| formula | symmetry | case | functional | remark | result |
|---|---|---|---|---|---|
| the reaction MoF5* → MoF4* + F* on Mo(110) precovered with 10.7 H per nm² | - | 1.12 nm² cell | harmonic transition-state theory on RPBE//rev-vdW-DF2 | may be too fast, as any rise to the separated fragments isn't counted | log10 γ (reaction probability per gas-phase collision with the surface, no blocking by the layer, 300 °C) 0.0 |
| interstitial C at the coincidence interface of Si-terminated CoSi2(111) with bcc Ta(110) | - | solute coverage 1 atom per 1.22 nm², 5:8 coincidence cell, 24.7° rotation, Ta strained 0.5% and -1.5% | RPBE | the same calculation in r2SCAN missed its lab check; an idealized interface, with no sites tried inside the Ta; it's nearly two separate defects in one place; on the faces it's nearly two separate defects; the conductor would break within itself first | solute-induced change in the work of separation per solute atom in the Rice-Wang model, solute on the CoSi₂ side after fracture (negative = embrittling) 1.78 eV |
| Si(100)-(2×1), with one H on each dimer atom | - | reaction Si-H* + TaF5 → Si-TaF4* + HF (ligand exchange on a hydrogen-ended surface), 1.18 nm² cell | HSE06-D3(BJ)//r2SCAN+rVV10 with a ωB97M-V cluster correction | not checked against measurements | adsorption energy prior to reaction (negative values indicate binding) -0.66 eV; net energy change from isolated reactants to isolated products 1.03 eV; E(adsorbed products before desorption) − E(separated reactants) 0.78 eV; desorption energy E_des of the gaseous product 0.25 eV |
| a single Al adatom on monolayer WS2 under 3% of biaxial tension | - | - | HSE06//r2SCAN+rVV10 | the same calculation in r2SCAN+rVV10 missed its lab check on barriers; the program warned about an electronic state; may depend on the cell and k-mesh | hopping barrier along the easiest diffusion direction 0.271 eV |
| amorphous oxide of In and Zn in the atomic ratio 2:1 | - | O atom (bonded to 1 In and 2 Zn; 3.26 Å from the defect) at interstitial H (charge +1; as a hydroxyl; nearest metals Zn at 2.4 Å, In at 2.6 Å, Zn at 2.8 Å, In at 2.9 Å and In at 2.9 Å) | HSE06 on r2SCAN geometries | such values missed their lab check; a learned potential made the glass | electric quadrupole coupling constant C_Q of the O-17 nucleus -1.91 MHz |
| otherwise H-passivated Ge(110) surface | - | reaction GeH3Cl(g) → GeH3* + Cl* (dissociative adsorption) at two bonded surface atoms (bare Ge and bare Ge), 1.36 nm² slab cell | transition-state theory on HSE06-D3(BJ)//r2SCAN+rVV10 | r2SCAN+rVV10 missed its lab check on barriers | log rate (base 10, s⁻¹ per free site) with the gas at 1 Torr as the initial state, at 300 °C 2.5; log rate (base 10, s⁻¹ per free site) with the gas at 1 Torr as the initial state, at 400 °C 2.4; log rate (base 10, s⁻¹ per free site) with the gas at 1 Torr as the initial state, at 500 °C 2.3; log10 k_ads→TS (k in s⁻¹) at 300 °C 8.7; log10 k_ads→TS (k in s⁻¹) at 400 °C 9.2; log10 k_ads→TS (k in s⁻¹) at 500 °C 9.5 |
| H/GaN(0001), with the reaction site excluded from the H coverage | - | reaction SiH2Cl2(g) + NH2* → NH(SiH2Cl)* + HCl(g) (exchange with a surface group; the molecule's Si atom gives one of its own H atoms to the leaving group, and takes the surface's) at a surface Ga atom, 0.75 ML H coverage, H on an adjacent Ga, 1.05 nm² surface cell | r2SCAN+rVV10 | other bonds change too; the saddle covers only a later part of the step; the surface rearranged as it relaxed | ΔZPE‡ from the initial state of the path -0.10 eV; zero-point correction to ETS, with the separated reactants as the zero of energy -0.06 eV |
| non-crystalline In₂O₃ | - | O atom (bonded to 4 In at 2.13 to 2.41 Å), pristine, quenched model 6 | LAK on r2SCAN geometries | such values missed their lab check; a learned potential made the glass | electric quadrupole coupling constant C_Q of the O-17 nucleus 2.50 MHz |
| HfO₂ (polar orthorhombic Pca2₁) doped with Li on 6.25% of the cation sublattice and charge-balanced by vacancies on 4.69% of O sites | - | cell and ions relaxed to zero stress, single Hf₃₀Li₂O₆₁ SQS cell, single-domain state, 1 along the long axis, 3 along P measured from the fluorite phase | LDA | not checked against measurements; uncertain, as one strain is very soft | 33 component of the piezoelectric strain tensor d -0.8 pm/V; 31 component of the piezoelectric strain tensor d 4.1 pm/V; 32 component of the piezoelectric strain tensor d -3.7 pm/V; 15 component of the piezoelectric strain tensor d 3.6 pm/V; 24 component of the piezoelectric strain tensor d 12.6 pm/V |
| hexagonal lanthana | P3̄m1 | Ge_La-F_O associate, most stable geometry for each charge state | r²SCAN | its two charges lie on unlike sites or axes; not checked against measurements | (+2/0) level relative to the valence band maximum 2.60 eV; pressure coefficient of the (+2/0) charge transition level with respect to the valence band edge 8 meV/GPa; pressure coefficient of the (+2/0) transition level relative to the conduction band, as depth below the CBM -7 meV/GPa |
| wurtzite Ga₀.₆₇Sc₀.₃₃N(0001) film sandwiched between Rh-terminated RhAl(001) electrodes under short-circuit conditions | - | thickness 8 cation layers, zigzag-chain ordering of the minority cation, RhAl in the CsCl structure strained to the film's in-plane lattice, single domain, abrupt interfaces | LDA on r2SCAN+rVV10 geometries | the same calculation in HSE06 missed its lab check | Φn (P pointing away from the interface) 2.00 eV; Schottky barrier for electrons ΦBn (P toward the contact) 1.54 eV; hole barrier height for polarization directed away from the interface 1.07 eV; p-type SBH (polarization into the interface) 1.53 eV |
| BN | F-43m | Fe on B's site, charge -1, spin 2, about D2d symmetry, nucleus: B with 4 N at 1.50 to 1.59 Å, 2.6 Å from the atom with the most spin, mean of 8 alike | HSE06 | in a test radical the isotropic part was over 25% off the all-electron value | a_iso(¹¹B) 0.78 MHz; ¹¹B anisotropic hyperfine constant b (A∥ = a + 2b) 1.27 MHz |
| gas-phase dissociative ionization e⁻ + Hf(NMe2)2 → Hf(NMe2) + NMe2⁺ (rearranged) + 2 e⁻ | - | - | CCSD(T)//ωB97X-D3(BJ) | not checked against measurements | 0 K thermochemical threshold energy 9.80 eV |
| tetragonal (P4mm) PbTiO₃(001) sandwiched between SrO-terminated SrRuO₃(001) electrodes under short-circuit conditions | - | 17 cation planes, terminated by TiO₂, cubic perovskite SrRuO₃ electrode lattice-matched to the film by strain, abrupt single-domain supercell, the film's outermost cations at the top interface exchanged entirely for Nb, polarized away from that Nb-substituted interface | PBEsol on r2SCAN+rVV10 geometries | not checked against measurements; sensitive to the k-mesh; carriers spilled into the film in r2SCAN+rVV10, so barriers and fields reflect a pinned band edge, not the interface | out-of-plane electric field Ez inside the film (negative if antiparallel to P) -1.5 MV/cm |
| (001)-oriented polar orthorhombic HfO₂ (space group Pca2_1) between short-circuited (110)-oriented molybdenum electrodes | - | 8 cation planes thick, bcc Mo strained to fit the film, abrupt single-domain model, polarization counted from cubic fluorite, with 1/2 O added for each outermost cation at its top interface, polarized toward the top interface | TASK on r2SCAN+rVV10 geometries | not checked against measurements | out-of-plane electric field Ez inside the film (negative if antiparallel to P) -1.2 MV/cm |
| Ti diffusion in bulk fcc Cu | - | - | r²SCAN | this method missed its lab check | diffusion barrier of the Ti_CuV_Cu pair 0.74 eV |